- amorphous In-Ga-O with In:Ga = 1:2, O atom (neighbours Ga at 1.86 Å (which has 4 O), Ga at 1.86 Å (4 O), In at 2.19 Å (5 O); 3.72 Å from the defect) at an O vacancy (charge 0; the missing O was bonded to 1 In and 2 Ga; nearest metals Ga at 1.6 Å, In at 1.7 Å, Ga at 1.9 Å, Ga at 3.0 Å and Ga at 3.4 Å), 1 eV broadening, energy scale calibrated to ZnO's measured peak: r2SCAN with a full core hole (remark: such values missed their lab check; a learned potential made the glass) leading-edge position of the O K-edge XAS at σ_abs = 0.25 Mb 532.30 eV, absorption-weighted mean photon energy ⟨E⟩ at the O K edge from 528 to 548 eV 538.74 eV, photon energy of the 1st of 4 absorption maxima at the oxygen K edge 533.6 eV, position of the 2nd of 4 oxygen K-edge absorption peaks 537.7 eV, O K-edge XANES peak position (peak 3 of 4) 541.6 eV, position of the 4th of 4 absorption peaks at the O K edge 545.8 eV
- Mo in Im-3m, cubic, cleavage along a (100) plane decorated with N interstitials, 2.52 N per nm² or 1 per 4 primitive cells of the plane, neutral cell, cut between atomic planes 1.58 Å apart, with N in the crystal before cleaving: r2SCAN meta-GGA (remark: r2SCAN probably overstates the clean faces' magnetism) N Bader charge -1.53 e, shortest nitrogen-molybdenum distance 1.952 angstrom, elongation along the sheet normal 0.23 angstrom
- sapphire (Al2O3), Tc substitutional on Al, charge -1, spin 1/2, about C3 symmetry, nucleus: Al with 6 O at 1.85 to 2.00 Å, 3.54 Å from the atom with the most spin, mean of 3 alike: HSE06 hybrid DFT (remark: the isotropic part lacks core polarization) a_iso(²⁷Al) 3.71 MHz, axial part b of the aluminum-27 hyperfine interaction (A∥ = A_iso + 2b) 0.65 MHz
- attack of aqueous HF on SiH(SiH3)2–H (molecular model of Si) with Si–H bond rupture, 1 further explicit water, etchant at 1 mol/L, direct path with no adduct: PBE0-D3(BJ)/SMD//B3LYP-D4 (remark: this method missed its lab check; the change with temperature is unreliable) common logarithm of the transition-state theory (TST) rate per bond per second in 1 molar etchant at 80 °C -9.4
- clean ZrN(100) surface after uptake of 7.2 O atoms/nm², 0.84 nm² cell: r2SCAN+rVV10 (remark: a rebuilt layer, which a real surface needn't reach; from a provisional projection; the slab may be too thin) ICOHP_avg,before of retained Zr–N back bonds for surface Zr that ends up bonded to 1 added O -3.68 eV, final-state average ICOHP of the unbroken back bonds to N of surface Zr atoms having 1 added O neighbours -3.77 eV
- amorphous In-Zn-O with In:Zn = 1:2, O atom (neighbours Zn at 1.90 Å (which has 4 O), Zn at 2.01 Å (5 O), In at 2.10 Å (5 O)), defect-free, quenched sample 1, 1 eV broadening, energy scale calibrated to ZnO's measured peak: r2SCAN with half a core hole (remark: such values missed their lab check; a learned potential made the glass) leading-edge position of the O K-edge XAS at σ_abs = 0.25 Mb 531.08 eV, absorption-weighted mean photon energy ⟨E⟩ at the O K edge from 528 to 548 eV 538.85 eV, photon energy of the 1st of 4 absorption maxima at the oxygen K edge 534.2 eV, position of the 2nd of 4 oxygen K-edge absorption peaks 537.7 eV, O K-edge XANES peak position (peak 3 of 4) 539.9 eV, position of the 4th of 4 absorption peaks at the O K edge 544.7 eV
- interstitial Ge in amorphous ZrB2, relaxed from the largest voids, mean over sites: RPBE on r2SCAN geometries (remark: not checked against measurements; a learned potential made the glass) formation energy in the Ge-rich limit (bulk Ge reference) 0.97 eV
- ScN in Fm-3m, in shear on (001) along [110], other stresses relaxed: r2SCAN meta-GGA d(Sc–N) of the most stretched bond at shear strain γ = 17.5% 2.325 angstrom
- reaction Ru(tmm)(CO)3* → Ru(CH2C(CH)CH2)(CO)3* + H* on Al-terminated RuAl(100) precovered with 1.9 tmm per nm², 1.61 nm² cell, tmm: trimethylenemethane: harmonic transition-state theory on RPBE//rev-vdW-DF2 (remark: may be too fast, as any rise to the separated fragments isn't counted; the reactant is unbound in this method, so this means little) log10 of the rate constant of the forward reaction in s⁻¹ at 200 °C 6.8, log10 of the rate constant of the forward reaction in s⁻¹ at 300 °C 8.1, log10 of the rate constant of the forward reaction in s⁻¹ at 400 °C 9.0
- H-terminated Ge(111) (one H per surface Ge atom), band of the rock of CH3 bonded to N (mixed with the antisymmetric N-C stretch of CH3 bonded to N; the 3rd highest in wavenumber of 3 such; 6 modes per cell) at the reacting site after the step Ge-H* + Hf(NMe2)4 → Ge-Hf(NMe2)3* + HNMe2, 1.2 nm² cell: DFT (PBEsol) (remark: not checked against measurements; the product may have lower forms) IR intensity per cell with the field normal to the surface 0.0 km/mol
- V2AlC (vanadium aluminum carbide) in P6_3/mmc, hexagonal, O at a vacancy trap on the Al sublattice, O next to 2 Al and 2 V, including the vacancy's formation, O taken from O2 gas, removed Al referred to the pure element: r2SCAN+rVV10 on rescaled r2SCAN geometries (remark: not checked against measurements) E_sol (no ZPE) -0.72 eV, ZPE-corrected solution energy (ZPE from r2SCAN) -0.69 eV
- am-In2O3, O atom (bonded to 4 In; 3.67 Å from the defect) at interstitial H (charge +1; as a hydroxyl; nearest metals In at 2.6 Å, In at 2.6 Å, In at 2.6 Å, In at 2.7 Å and In at 2.8 Å): LAK on r2SCAN geometries (remark: such values missed their lab check; a learned potential made the glass) nuclear quadrupole coupling constant C_Q of ¹⁷O -1.68 MHz